Simulation summary

Within DFT-LDA, perovskite-type BaTiO₃ in which niobium replaces 1 of the titanium atoms and nitrogen replaces 1 of the oxygen atoms in 8 formula units (lowest arrangement found, stress-free, space group Cm, pseudocubic axes a ≤ b ≤ c) (remark: not checked against measurements; includes local shifts around the defects) is found to have a mean polar displacement of Ti along a of 0.067 Å, a mean polar displacement of Ti along b of 0.067 Å and a mean polar displacement of Ti along c of 0.115 Å.
Within r²SCAN with a full core hole, an O atom (of a hydroxyl; neighbours Ga at 1.92 Å (which has 5 O), In at 2.08 Å (5 O); H at 0.980 Å; 0.98 Å from the defect) at interstitial H (charge +1; as a hydroxyl; nearest metals Zn at 2.3 Å, Ga at 2.5 Å, In at 2.6 Å, In at 3.4 Å and In at 3.4 Å) in a-InGaZnO (In:Ga:Zn = 4:1:1) (1 eV broadening, energy scale calibrated to ZnO's measured peak) (remark: such values missed their lab check; a learned potential made the glass; includes a lasting rearrangement of the glass) is found to have an onset of the O K-edge absorption (where the cross-section reaches 0.25 Mb) of 533.39 eV, a centroid of the O K-edge absorption (over 528 to 548 eV) of 539.50 eV and a peak energy of the O K-edge absorption (the only peak) of 536.9 eV.
Within harmonic transition-state theory on r²SCAN+rVV10//rev-vdW-DF2, the surface step HI_ads → H_ads + I_ads on tetragonal MoSi₂(112) (Si-terminated) with 6.5 I per nm² preadsorbed (1.24 nm² cell) (remark: the same calculation in rev-vdW-DF2 missed its lab check on clean surfaces' barriers; the surface itself rearranges; the layer rearranges into a lower form than its reference; the layer rearranges into a higher form than its reference, and a lower one may exist; the layer has a lower arrangement that the search missed) is found to have a log10 of the backward rate constant in s⁻¹ (300 °C, per site at unit coverages) of 5.0.
a substitutional Ta impurity at a lattice site 4.4 Å beneath the (101̄1) surface of Ru was studied in rev-vdW-DF2, where its height of Ta above the clean surface's top atoms equals -4.35 Å, its displacement of Ta from the lattice site equals 0.03 Å, its distance from Ta to the nearest Ru equals 2.67 Å, its Bader charge of Ta equals 1.24 e and its largest displacement of a host atom equals 0.06 Å.
SiI on Si-precovered (15.6 nm⁻²), Si-terminated NiSi₂(111) (1.15 nm² cell) was studied in rev-vdW-DF2 (remark: the surface itself rearranges), where its net Bader charge on the adsorbate equals 0.00 e, its work function change on adsorption equals -0.08 eV and its highest harmonic wavenumber of the adsorbate equals 395 cm-1.
Within harmonic transition-state theory on RPBE//rev-vdW-DF2, the reaction Si2H6* → 2 SiH3* on Si-terminated tetragonal WSi2(112) precovered with 9.6 CO per nm² (1.24 nm² cell) (remark: the surface itself rearranges; the layer rearranges into a lower form than its reference; an adsorbed state may be short-lived; the layer has a lower arrangement that the search missed; the saddle has no imaginary mode on a rigid slab; counts from the reactant's rearranged layer; the top may be too high, as its layer is in a higher form than the reactant's; the search may have missed a lower arrangement of the layer; may include a further rebuilding of the surface; the layer is metastable; DFT didn't follow the whole path; the reactant is unbound in this method, so this means little) is found to have a log10 of the forward rate constant in s⁻¹ (200 °C) of -13.0, a log10 of the forward rate constant in s⁻¹ (300 °C) of -8.8 and a log10 of the forward rate constant in s⁻¹ (400 °C) of -5.9.
Within HSE06 ΔSCF on r²SCAN+rVV10 geometries, a C atom (bonded to 3 H and Ga; C-Ga 2.01 Å; one of 2 alike) of intact adsorbed GaMe3 on clean GaAs(110) slab (coverage 0.74 per nm²) (remark: its lab check passed, but had no case like this; at best metastable, as a reacted form is lower) is found to have a core-level C 1s binding energy (from the vacuum level of the adsorbate-free surface, calibrated to one measured line) of 288.12 eV.
Within r²SCAN, an O atom (of a hydroxyl; neighbours Zn at 2.00 Å (which has 5 O), In at 2.24 Å (6 O), In at 2.32 Å (6 O); H at 0.990 Å; 0.99 Å from the defect) at interstitial H (charge +1; as a hydroxyl; nearest metals Zn at 2.5 Å, In at 2.8 Å, In at 2.9 Å, In at 3.0 Å and In at 3.0 Å) in a-InGaZnO (In:Ga:Zn = 10:1:1) (remark: such values missed their lab check; a learned potential made the glass; the structure isn't a minimum in HSE06; includes a lasting rearrangement of the glass) is found to have a quadrupole coupling C_Q of ¹⁷O of -5.86 MHz and a field-gradient asymmetry η of 0.07.